{"formula": "t-HfO2", "xc": "DFT-PBEsol", "total energy relative to the CaF₂-type structure [meV/atom]": -23.01}